With PBE, we obtain for GeSiN$_{2}$O (space group P2$_{1}$, #4) (+3% equibiaxial strain in (100), other strain components zero) an average nearest-neighbor distance ⟨d$_{NN}$⟩ of 1.723 angstrom, a minimum first-shell coordination distance d$_{min}$ of Si of 1.649 angstrom and a maximum first-shell bond length around silicon of 1.765 angstrom.
With PBEsol, we obtain for CdS (space group P6$_{3}$/mmc, #194) (ε = +2% along [11-20], all other strain components zero) an average nearest-neighbor distance ⟨d$_{NN}$⟩ of 2.717 angstrom, a minimum first-shell coordination distance d$_{min}$ of S of 2.717 angstrom and a maximum first-shell bond length around sulfur of 2.746 angstrom.
With PBE+D3(BJ), we obtain for VTi$_{3}$S$_{5}$Se$_{3}$ (space group P3m1, #156) (fixed Mo$_{3}$VS$_{5}$Se$_{3}$ cell) an average nearest-neighbor distance ⟨d$_{NN}$⟩ of 2.409 angstrom and a mean Ti-site bond distance (CN = 6) of 2.438 angstrom.
With PBEsol, we obtain for a 2D slab of MoS$_{2}$ (fixed MoSe$_{2}$ cell) an average nearest-neighbor distance ⟨d$_{NN}$⟩ of 2.421 angstrom, a thickness excluding van der Waals radii of 3.037 angstrom and a mean S-site bond distance (CN = 3) of 2.421 angstrom.
With PBEsol, we obtain for PdSeO$_{4}$ (space group C2/c, #15) (shear strain of +3.6% between the [100] and [010] directions) an average nearest-neighbor distance ⟨d$_{NN}$⟩ of 1.741 angstrom, a minimum first-shell coordination distance d$_{min}$ of O of 1.688 angstrom and a maximum first-shell bond length around oxygen of 1.695 angstrom.
Calculations on a 2D slab of ordered Bi$_{2}$S$_{1.5}$Se$_{1.5}$ with PBE yield an average nearest-neighbor distance ⟨d$_{NN}$⟩ of 2.724 angstrom, a thickness excluding van der Waals radii of 5.975 angstrom, an a of 4.104 angstrom, a lattice parameter b of 10.31 angstrom and an avg. 1NN shell distance (Bi site) of 2.792 angstrom.
With PBE, we obtain for ordered Mg$_{0.5}$Zn$_{0.5}$O (space group P3m1, #156) (+2% equibiaxial strain in (0001), other strain components zero) an average nearest-neighbor distance ⟨d$_{NN}$⟩ of 2.023 angstrom, a minimum first-shell coordination distance d$_{min}$ of Mg of 2.017 angstrom and a maximum first-shell bond length around magnesium of 2.027 angstrom.
Calculations on ordered Mo$_{0.75}$W$_{0.25}$S$_{2}$ (space group Pmm2, #25) (+1.6% equibiaxial strain in (010), other strain components zero) with PBE+D3(BJ) yield an average nearest-neighbor distance ⟨d$_{NN}$⟩ of 2.411 angstrom, a minimum first-shell coordination distance d$_{min}$ of Mo of 2.411 angstrom and a maximum first-shell bond length around molybdenum of 2.419 angstrom.
With PBE, we obtain for LiZr2NiIn (space group Cmmm) (+1% biaxial strain in the (001) plane, other dimensions held) an average nearest-neighbor distance ⟨d$_{NN}$⟩ of 2.648 angstrom, a minimum first-shell coordination distance d$_{min}$ of Zr of 2.551 angstrom and a maximum first-shell bond length around zirconium of 3.518 angstrom.
Calculations on Al$_{2}$Ni$_{4}$MoNb (space group P4/mmm, #123) (shear strain of +1.5% between the [001] and [100] directions) with PBEsol yield an average nearest-neighbor distance ⟨d$_{NN}$⟩ of 2.521 angstrom, a minimum first-shell coordination distance d$_{min}$ of Mo of 2.520 angstrom and a maximum first-shell bond length around molybdenum of 2.538 angstrom.
Calculations on Al$_{2}$Ga$_{4}$N$_{3}$P$_{3}$ (space group P3m1, #156) (+2% equibiaxial strain in (0001), other strain components zero) with PBEsol yield an average nearest-neighbor distance ⟨d$_{NN}$⟩ of 2.081 angstrom, a minimum first-shell coordination distance d$_{min}$ of Al of 1.891 angstrom and a maximum first-shell bond length around aluminum of 2.102 angstrom.
With PBEsol, we obtain for a 2D slab of SnTiS$_{4}$ an average nearest-neighbor distance ⟨d$_{NN}$⟩ of 2.458 angstrom, a thickness excluding van der Waals radii of 2.902 angstrom, an a of 3.492 angstrom, a lattice parameter b of 6.208 angstrom and a mean Ti-site bond distance (CN = 6) of 2.442 angstrom.
With PBE, we obtain for PtCo$_{2}$Fe (space group Cm, #8) (ε = +1.5% along [001], all other strain components zero) an average nearest-neighbor distance ⟨d$_{NN}$⟩ of 2.560 angstrom, a minimum first-shell coordination distance d$_{min}$ of Co of 2.530 angstrom and a maximum first-shell bond length around cobalt of 2.774 angstrom.
Calculations on a sheet of HfZrSe2Te2 (+3% biaxial strain in its plane) with PBEsol yield an average nearest-neighbor distance ⟨d$_{NN}$⟩ of 2.740 angstrom, a thickness excluding van der Waals radii of 3.259 angstrom, a minimum first-shell coordination distance d$_{min}$ of Te of 2.896 angstrom and a maximum first-shell bond length around tellurium of 2.922 angstrom.
Calculations on Ru$_{3}$MoZr$_{2}$Si$_{3}$ (space group Amm2, #38) (+1.5% equibiaxial strain in (001), other strain components zero) with r²SCAN yield an average nearest-neighbor distance ⟨d$_{NN}$⟩ of 2.546 angstrom, a minimum first-shell coordination distance d$_{min}$ of Si of 2.419 angstrom and a maximum first-shell bond length around silicon of 2.821 angstrom.
With r²SCAN, we obtain for CuPbS$_{2}$ (space group P4/mmm, #123) (fixed PbCuSe$_{2}$ cell) an average nearest-neighbor distance ⟨d$_{NN}$⟩ of 2.790 angstrom and a mean S-site bond distance (CN = 6) of 2.853 angstrom.
With r²SCAN, we obtain for FeGaO$_{3}$ (space group R3c, #161) (fixed InFeO$_{3}$ cell) an average nearest-neighbor distance ⟨d$_{NN}$⟩ of 2.023 angstrom and a mean Ga-site bond distance (CN = 6) of 2.107 angstrom.
Calculations on Co6PtPd (space group P4/mmm) (on the lattice of Co6PtNi) with PBEsol yield an average nearest-neighbor distance ⟨d$_{NN}$⟩ of 2.492 angstrom and a mean Pd-site bond distance (CN = 12) of 2.495 angstrom.
With PBE, we obtain for a 2D slab of NiO (isotropic in-plane strain of -1%) an average nearest-neighbor distance ⟨d$_{NN}$⟩ of 1.896 angstrom, a thickness excluding van der Waals radii of 0.000 angstrom, a minimum first-shell coordination distance d$_{min}$ of O of 1.896 angstrom and a maximum first-shell bond length around oxygen of 1.896 angstrom.
Calculations on a 2D slab of PtSe$_{2}$ (uniaxially strained in-plane by +2%, normal to a shortest lattice vector) with PBEsol yield an average nearest-neighbor distance ⟨d$_{NN}$⟩ of 2.500 angstrom, a thickness excluding van der Waals radii of 2.563 angstrom, a minimum first-shell coordination distance d$_{min}$ of Pt of 2.500 angstrom, a maximum first-shell bond length around platinum of 2.513 angstrom and an in-plane transverse strain of -0.545 %.
With PBEsol, we obtain for dolomite-type BaB$_{2}$TiO$_{6}$ (space group R-3, #148) (ε = +3% along [0001], all other strain components zero) an average nearest-neighbor distance ⟨d$_{NN}$⟩ of 1.576 angstrom, a minimum first-shell coordination distance d$_{min}$ of O of 1.379 angstrom and a maximum first-shell bond length around oxygen of 1.379 angstrom.
Calculations on ordered Zr$_{0.25}$Hf$_{0.75}$O$_{2}$ (space group Cm, #8) (fixed ZrTi$_{3}$O$_{8}$ cell) with PBEsol yield an average nearest-neighbor distance ⟨d$_{NN}$⟩ of 1.956 angstrom and a mean Hf-site bond distance (CN = 6) of 1.991 angstrom.
With PBEsol, we obtain for AgHf$_{2}$ (space group I4/mmm, #139) (fixed Hf$_{2}$Cu cell) an average nearest-neighbor distance ⟨d$_{NN}$⟩ of 2.852 angstrom and a mean Ag-site bond distance (CN = 12) of 2.946 angstrom.
With PBE, we obtain for CoZrH$_{3}$ (space group Cmcm, #63) (shear strain of +3.38% between the [001] and [010] directions) an average nearest-neighbor distance ⟨d$_{NN}$⟩ of 1.745 angstrom, a minimum first-shell coordination distance d$_{min}$ of Co of 1.604 angstrom and a maximum first-shell bond length around cobalt of 1.766 angstrom.